Computed values

| Compound | Space group | Case | Functional | Remark | Formation energy E_f [eV] |
|---|---|---|---|---|---|
| Ga2AlP2As | No. 1 | neutral vacant phosphorus site (VP) (site 4 of 4), 24-atom cell, from the pure elements | PET-OMAD-S (machine-learned potential) | - | 3.05 |
| Ca3Pt2Rh2Ge4 | No. 71 | neutral vacant platinum site (VPt), 33-atom cell, from the pure elements | PBEsol | - | 1.87 |
| rhombohedral Y2Fe17 | - | neutral vacant iron site (VFe) (13-fold site), 38-atom cell, Y-rich | r2SCAN | - | 2.43 |
| ScTiCu4Al2 | No. 70 | neutral scandium antisite on the aluminum site (ScAl), 32-atom cell, from the pure elements | HSE06 | doubtful: it includes the strain energy of another functional's geometry | 1.81 |
| In4Ga2PAs5 | No. 5 | neutral vacant indium site (VIn) (next to 4 As), 36-atom cell, from the pure elements | LDA | doubtful: it includes the strain energy of another functional's geometry | 3.38 |
| RbSnBi | No. 186 | neutral vacant rubidium site (VRb), 24-atom cell, from the pure elements | LDA | doubtful: it includes the strain energy of another functional's geometry | 2.00 |
| SnSi5 | No. 1 | neutral vacant silicon site (VSi) (site 1 of 10), 36-atom cell, Sn-rich | PBEsol | - | 1.91 |
| RhPdCuAl | F-43m | neutral Pd-on-Cu antisite, 32-atom cell, from the pure elements | N12 | - | 0.64 |